compound  space group  method  remark  heat of formation [eV atom⁻¹]  experiment
PbCaO$_2$S  P4mm, #99  rMS-RPBEl  -  -1.35  -
HgCu$_2$GeSe$_3$Te  Cm, #8  r2SCAN+SOC  doubtful: it includes the strain energy of another functional's geometry  -0.26  -
Al$_3$In$_2$As$_3$P$_2$  R3m, #160  HSE06 hybrid DFT  -  -0.52  -
SnS$_2$  Fd$\bar{3}$m, #227  r2SCAN+D3(BJ)  -  -0.60  SnS2 (P-3m1): formation enthalpy = -154 kJ/mol (298 K)
NiPdCl$_6$  R$\bar{3}$, #148  r2SCAN meta-GGA  not the ground state  -0.65  -
Al$_3$GaAs$_2$PSb  Pm, #6  HSE06 hybrid DFT  -  -0.47  -
Rh3CoGa2  P2/m  DFT (PBEsol)  doubtful: it relaxed to a cell whose proportions differ from the given one's by over 8%  -0.42  -
Ga$_5$N$_2$AsSb$_2$  R3m, #160  PET-OMat-S (machine-learned potential)  -  0.09  -
Be$_4$CsP$_3$  P4/mmm, #123  DFT-LDA  doubtful: it includes the strain energy of another functional's geometry  -0.40  -
Mg2CdZnO4  I-42m  RPA@r2SCAN  doubtful: it includes the strain energy of another functional's geometry  -2.17  -
GaMgSrGe$_2$  I$\bar{4}$m2, #119  r2SCAN meta-GGA  -  -0.44  -
ZrAgIn2  P4/mmm  DFT (PBEsol)  -  -0.31  -
BiTa$_2$Li$_3$O$_9$  P$\bar{3}$m1, #164  vdW-DF-C09  doubtful: it includes the strain energy of another functional's geometry  -2.17  -
Rh$_2$MoZr$_3$  P4/mmm, #123  mBEEF  doubtful: it includes the strain energy of another functional's geometry  -0.64  -
Nb$_3$TiB$_4$  Pmm2, #25  optB86b-vdW  -  -0.82  -
YAlHfN2  C2/m  HSE06+D3(BJ)  -  -1.37  -
AlV$_2$  Cmcm, #63  GAM  -  -0.19  -
InGaAl2As2Sb2  P2  MACE-MPA-0 (machine-learned potential)  -  -0.24  -
In3Al2SbS6  C2/m  r2SCAN meta-GGA  -  -0.67  -
SrSc2O4  Fd-3m  DFT (PBEsol)  -  -3.39  -
AlNi$_2$Si  Fm$\bar{3}$m, #225  TM  -  -0.62  -
Mo2CuRh  P4/mmm  DFT-LDA  -  0.07  -
Sr$_2$SeH$_2$  I4/mmm, #139  DFT-LDA  -  -1.37  -
AlZr$_4$AsN$_2$  P$\bar{6}$m2, #187  r2SCAN meta-GGA  -  -1.35  -